DFT results

At the RPBE on rescaled PBEsol geometries level, a (11-26)-oriented Ru surface (No. 194) (stepped surface with (0001) terraces, unreconstructed) (remark: not checked against measurements) shows a WF of 4.2 eV. In experiments on Ru (hexagonal close packed, P63/mmc), the work function is 4.71 eV. According to ωB97M-V//ωB97X-D3(BJ), the gas-phase dissociative ionization e⁻ + ZrCp(NMe2)2 → Zr(NMe2)2⁺ + Cp + 2 e⁻ (remark: not checked against measurements) has a thermochemical reaction threshold ΔE(0 K) of 9.98 eV. At the HISS level, a substitutional chlorine impurity (Cl_O) in amorphous InGaZnO4 prepared by melt quenching at 3 K/ps (oxygen position formerly bound to zinc (1.99 Å) and indium (2.03, 2.05 Å), electron chemical potential at the CBM, atomic references ½Cl2 and ½O2) (remark: a learned potential made the glass; not checked against measurements; one site in one model; includes a lasting rearrangement of the glass) shows a formation energy in charge state -1 of 2.83 eV. At the r²SCAN+rVV10 level, one He atom in glassy Si3N4 (static geometry at the minimum-energy site of one simulation cell, centre 2.45 Å from the closest atom of the guest-free glass, closest contact He···N = 2.49 Å) (remark: a learned potential made the glass) shows a QTAIM charge of He of -0.03 e, a largest shift in position of a host atom of 0.04 Å and a host strain energy of 0.01 eV. At the PW6B95-D3(BJ)//ωB97X-D3(BJ) level, the bimolecular gas-phase addition step NH3 + RuOF4 → Ru(NH2)(OH)F4 (remark: not checked against measurements; spin-contaminated) shows a molar reaction enthalpy ΔrH at T = 298 K of -19.8 kJ/mol. According to r²SCAN-D4//ωB97X-D3(BJ), the ionizing electron–Sb(CF3)2 collision producing Sb(CF3) + CF3⁺ + 2e in the gas phase (remark: not checked against measurements) has a thermochemical reaction threshold ΔE(0 K) of 11.17 eV. According to DFT (r2SCAN), Cu (No. 225) ([110] compression with full transverse and shear relaxation) has an E (small strain) of 159 GPa. At the DFT (r2SCAN) level, an O atom (bonded to 1 In and 2 Zn; 3.57 Å from the defect) at interstitial H (charge -1; as H on metal; nearest metals Ga at 1.6 Å, Zn at 2.6 Å, Zn at 2.9 Å, Zn at 3.0 Å and Zn at 3.0 Å) in amorphous indium gallium zinc oxide with an atomic ratio of In:Ga:Zn = 1:1:4 (remark: such values missed their lab check; a learned potential made the glass; usually not the lowest form at this charge) shows a ¹⁷O quadrupolar coupling constant C_Q of -3.25 MHz and an asymmetry parameter η of the electric field gradient tensor of 0.71. According to ωB97M(2)//PBE0-D3(BJ), the gas-phase reaction AlH2(CH3CH(CH3)O) → AlH2(CH3) + CH3CHO (remark: not checked against measurements) has an enthalpy change for the reaction at 298 K of 175.6 kJ/mol. According to r²SCAN+rVV10, the reaction Si-CH3 + H2 → Si-H + CH4 of one molecule with one Si-CH3 bond in Si27C18O45H54 model of organosilicate glass (SiCOH) with a methyl-to-silicon ratio of 2:3 (for one 1.84 Å Si–C bond selected for low product energy, attacked Si coordinated by 3 O and 1 C, leaving C by 3 H and 1 Si, at 107°, 112° and 113° to the breaking bond) (remark: not checked against measurements; the glass is a bond-switching model) has a reactant complex energy with respect to the isolated molecule and the empty glass of 0.00 eV. According to detailed balance with unit sticking on RPBE//rev-vdW-DF2, SiBr2 adsorbed on Si-terminated hexagonal MoSi2(10-11) (remark: the same calculation in rev-vdW-DF2 missed its lab check on binding energies; some starts fell apart, so it may be short-lived) has a desorption rate constant at 200 °C, log10(k/s⁻¹) of 1.3, a desorption rate constant at 300 °C, log10(k/s⁻¹) of 4.1 and a desorption rate constant at 400 °C, log10(k/s⁻¹) of 5.9. According to ωB97M-V/C-PCM//B3LYP-D4, the breaking of the Si-N bond of the SiN_x model cluster Si(NHSiH3)2(NH2)-NH2 by the HF/H3O⁺ pair in water (3 additional explicit water molecules, 1 M preassociated etchant, associative pathway) (remark: this method missed its lab check; rough, as its top isn't a saddle; ωB97M-V's Si-N barriers are far below those from measured etch rates) has a ΔG‡ at 25 °C (maximum rise in G from the reactants or any prior minimum) of 32.9 kJ/mol and a log10 of the Eyring rate constant per bond (s⁻¹) at 25 °C and 1 M preassociated etchant of 7.0. At the r²SCAN+rVV10 level, the reaction Ru(EtCp)* + H2 → RuH* + EtCpH on O-Ru(EtCp)* on amorphous TiO2 (4.1 OH nm⁻²) formed from Ru(EtCp)2 and O-H* by EtCpH elimination (1.46 nm² supercell) (remark: not checked against measurements; a lower path may exist; one patch of a glass that a learned potential made; the saddle may be that of another motion) shows an energy of the transition state with respect to the separated reactants of 3.65 eV. According to harmonic transition-state theory on RPBE//rev-vdW-DF2, the reaction CoCl2* + SiCl3* → CoCl* + SiCl4* on the Si-terminated CoSi2(111) surface (remark: further bonds break past the saddle) has a log10 of the forward rate constant in s⁻¹ at 200 °C, per site at unit coverages of -0.2, a log10 of the forward rate constant in s⁻¹ at 300 °C, per site at unit coverages of 2.1, a log10 of the forward rate constant in s⁻¹ at 400 °C, per site at unit coverages of 3.7 and a log10 kb (s⁻¹ per site, unit coverages) at 300 °C of 4.2. According to LAK on r²SCAN geometries, an O atom (bonded to 3 In and 1 Zn; 3.05 Å from the defect) at an O vacancy holding two H (charge +2; as one H on metal and a hydroxyl; the missing O was bonded to 1 In and 3 Zn; nearest metals Zn at 2.0 Å, Zn at 2.3 Å, Zn at 2.4 Å, In at 2.4 Å and Zn at 3.2 Å) in amorphous ternary oxide containing indium and zinc in a mole ratio of 1 to 3 (remark: such values missed their lab check; a learned potential made the glass) has a ¹⁷O quadrupolar coupling constant C_Q of 2.64 MHz. According to r²SCAN-D4//ωB97X-D3(BJ), the BCl2⁻ + H2O⁺ ion-pair channel of gas-phase BCl2(OH2) under electron impact (remark: not checked against measurements) has a thermochemical reaction threshold ΔE(0 K) of 11.63 eV. At the LC-ωPBE-D3(BJ)/SMD//B3LYP-D4 level, the aqueous cleavage of the Ge-Si bond of GeH(GeH3)2-SiH3 (a cluster model of SiGe) by OH⁻ (3 further explicit waters, etchant at 1 mol/L, direct path with no adduct) (remark: this method missed its lab check; the change with temperature is unreliable; ωB97M-V's barriers for Ge and SiGe are far above those from measured etch rates) shows a per-bond log10 TST rate (rate in s⁻¹) for 1 M etchant at T = 80 °C of -8.8. At the RPBE level, Co on Si's site in RhSi (Pnma) (remark: not checked against measurements) shows a ΔEf relative to the most stable Co site (Rh-rich limit set by E_f = 0 for a native defect) of 0.00 eV, a ΔEf relative to the most stable Co site (Si-rich limit set by E_f = 0 for a native defect) of 4.52 eV and a formation energy relative to the most stable Co site, at the midpoint of the chemical potential range of 1.68 eV. At the LAK ΔSCF on r²SCAN geometries level, the metal atom (of those within 4 Å) whose 1s level changes most at interstitial H (charge +1) in amorphous indium gallium zinc oxide with an atomic ratio of In:Ga:Zn = 1:2:1 (remark: not checked against measurements; a learned potential made the glass; without the cell's charged background, about 0.2 eV higher per unit of positive charge; some sites include a lasting rearrangement of the glass) shows an avg. ΔBE(Zn 2p) (5 Zn sites, vs. mean Zn BE of the defect-free film) of 0.30 eV, a minimum Zn 2p core-level binding-energy shift over 5 Zn sites (relative to the Zn mean in the defect-free film) of 0.17 eV and a highest zinc 2p binding-energy shift among the 5 sites occupied by zinc, with that element's mean in the defect-free film taken as zero of 0.41 eV. According to rev-vdW-DF2//r²SCAN+rVV10, the reaction HCl(g) → Cl(surface) + 1/2 H2(g) on Ir(111), with a quarter layer of O in fcc hollows (2×2), after adsorbing 3.9 Cl per nm² (1.02 nm² surface cell) (remark: r2SCAN+rVV10 missed its lab check) has an average reaction energy from zero to this coverage of -0.65 eV. At the ωB97M-V//ωB97X-D3(BJ) level, the gas-phase ion-pair formation e⁻ + HfCl4(NMe3) → HfCl3(NMe3)⁺ + Cl⁻ + e⁻ (remark: not checked against measurements) shows a thermochemical reaction threshold ΔE(0 K) of 6.91 eV. According to r²SCAN+rVV10, Al(NMe2)3 adsorbed on Si(100)-(2×1), with one Cl on each dimer atom (coverage 0.85 per nm², intact) (remark: the gap nearly closes, so it's sensitive to the cell and method; at best metastable, as a reacted form is lower in r2SCAN+rVV10) has an E_def,surf of 0.00 eV, an energy cost of distorting the adsorbate from its free geometry to its adsorbed geometry of 0.01 eV, an interaction energy of the deformed adsorbate and surface of -0.56 eV and an E_ads,nl (nonlocal dispersion part of the adsorption energy) of -0.42 eV. At the rev-vdW-DF2 on r²SCAN+rVV10 geometries level, the reaction Si-H + H2S → Si-SH + H2 of one molecule with one Si-H bond in hydrogenated amorphous silicon carbonitride (a-SiCN:H, 39 at.% H, Si36N22C28H54 cell) (for one reaction site picked to give a low-energy transition state, where H bonded to 1 Si is displaced from Si bonded to 1 H, 2 N and 1 C, breaking a 1.49 Å bond) (remark: the same calculation in r2SCAN+rVV10 missed its lab check on reaction energies; the glass is a bond-switching model) shows a reaction energy ΔE (from the isolated molecule and bare glass, byproduct released as gas, negative if favorable) of -0.63 eV. At the LAK on r²SCAN geometries level, an O atom (bonded to 4 In and 1 Zn; 3.53 Å from the defect) at an O vacancy holding one H (charge +1; as H on metal; the missing O was bonded to 2 Ga and 1 Zn; nearest metals Ga at 1.8 Å, Zn at 2.1 Å, Ga at 2.3 Å, Zn at 2.9 Å and In at 3.2 Å) in amorphous indium gallium zinc oxide with an atomic ratio of In:Ga:Zn = 2:1:2 (remark: such values missed their lab check; a learned potential made the glass; the sign means little, as η is near 1) shows a ¹⁷O quadrupolar coupling constant C_Q of 1.65 MHz.